MACE-MPA-0 (machine-learned potential) run on RuNiAl4 [R-3m, rhombohedral] finished: c44 = 37.84 GPa